Task: estimate the Hartree-Fock result for 6H-SiC [P63mc].
Answer: calculated max. energy gap near E_F 9.424 eV and calculated E_LUMO − E_HOMO 9.424 eV
As measured, it has a band gap of 3.0 eV (6H, 300 K).

Q: What does HISS give for Nb₂Li₆PO₆ [P1, triclinic] (widely separated impurity pair) (remark: doubtful)?
A: The calculated max. energy gap near E_F is 1.493 eV.

Q: What does r²SCAN give for a neutral missing Ta atom (next to 2 Mo, 2 Ta and 4 W) in Mo₂W₃Ta₃ [Amm2, orthorhombic] (supercell size: 32 atoms)?
A: The mean radial shift ⟨Δr⟩ of the defect's first neighbours (negative if inward) is -0.067 Å and the largest host-atom relaxation distance is 0.123 Å.

Task: estimate the optB88-vdW result for the neutral Cu self-interstitial in CuIrB [Fdd2, orthorhombic] (24-atom supercell, referenced to the pure elements) (remark: doubtful: it includes the strain energy of another functional's geometry).
Answer: formation energy E_f 1.85 eV

Q: What does optB88-vdW give for Ni₂Pt₂W(100) [C2/m, monoclinic] (film thickness 9.0 Å)?
A: The calculated VBM–CBM gap is 0.00 eV.

Q: What does optB88-vdW give for AlAu₃Mn₂(110) [P4mm, tetragonal] (film thickness 4.8 Å)?
A: The max. atomic spin moment m_s is 4.228 Bohr magnetons.

Task: estimate the r2SCAN-L result for Lu5Sc3C6 [P1] (remark: doubtful).
Answer: electron band mass 0.24 mₑ

Q: What does SG4 give for Sn₄Ni₂Pd(001) [C2/m, monoclinic] (film thickness 5.1 Å)?
A: The E_vac − E_F is 4.26 eV.

Task: estimate the HSE12s result for a neutral missing Se atom (site 1 of 2) in Zn₂SSe [Pmc2₁, orthorhombic] (supercell size: 32 atoms).
Answer: calculated max. energy gap near E_F 2.499 eV and calculated E_LUMO − E_HOMO 2.499 eV

Q: What does HSE give for Ag₃LiCl₄ [I4̄2m, tetragonal]?
A: The calculated VBM–CBM gap is 3.43 eV.

Q: What does HSE give for In₂Ni₄Sr(101) [I4/mcm, tetragonal] (film thickness 13.8 Å)?
A: The E_vac − E_F is 3.39 eV.

Task: estimate the HSE result for WC-type ZrTe.
Answer: calculated VBM–CBM gap 0.00 eV

Task: estimate the r²SCAN result for In₃Ti₄(0001) [P6₃/m, hexagonal] (film thickness 11.8 Å).
Answer: E_surf 1.32 J/m²

Task: estimate the rSCAN result for Te replacing Ta in double perovskite TaAlSr₂O₆ [Fm3̄m, cubic] (sublattice concentration 1/4) (remark: doubtful: it includes the strain energy of another functional's geometry).
Answer: energy of substitution 8.82 eV

Task: estimate the GGA-PBEsol result for a neutral missing Pd atom (next to 12 Pd) in Pd₇Ru [Fm3̄m, cubic] (in the ruthenium-rich limit, using a cell of 32 atoms).
Answer: formation energy E_f 1.37 eV

Task: estimate the r²SCAN result for Ba₃Ge₄(100) [Immm, orthorhombic] (film thickness 6.4 Å).
Answer: E_surf 0.50 J/m²

Q: What does GGA-PBEsol give for Mg₄Co [Pm3̄m, cubic]?
A: The DOS near E_F (about ±0.4 eV) is 0.580 states/eV per atom, the shear modulus (VRH average) is 14.05 GPa, the Young's modulus E in the Hill approximation is 38.13 GPa, the C11 is 110.4 GPa, the C12 is 11.23 GPa and the C44 is 3.79 GPa.

Q: What does r²SCAN give for Al₂YLa [Fm3̄m, cubic]?
A: The cell parameter a is 7.415 Å.

Task: estimate the HSE result for PdIrTi₆ [Pm3̄, cubic].
Answer: DOS near E_F (about ±0.4 eV) 0.953 states/eV per atom

Q: What does rVV10 give for Cl substituting for Se (site 3 of 7) in InGa7TeSe7 [P3m1] (1 in 21) (remark: doubtful)?
A: The net spin magnetization integrated over the cell is 0.272 Bohr magnetons and the max. atomic spin moment m_s is 0.017 Bohr magnetons.

Q: What does optB88-vdW give for Pb substituting for Mg in MgRh2 [Fd-3m] (12.5% Pb)?
A: The DOS near E_F (about ±0.4 eV) is 1.089 states/eV per atom.

Q: What does DFT-LDA give for a neutral missing Pt atom in AgAuPt₂Sc₄ [R3̄m, rhombohedral] (supercell size: 32 atoms)?
A: The DOS near E_F (about ±0.4 eV) is 0.825 states/eV per atom.

Task: estimate the HSE result for Ni₂PtCo(100) [I4̄m2, tetragonal] (film thickness 9.0 Å).
Answer: calculated VBM–CBM gap 0.00 eV

Q: What does r2SCAN+D3(BJ)-ATM give for Hf substituting for Mo in Mo3Ir [Pm-3n] (4.17% Hf) (remark: doubtful)?
A: The DOS near E_F (about ±0.4 eV) is 1.030 states/eV per atom.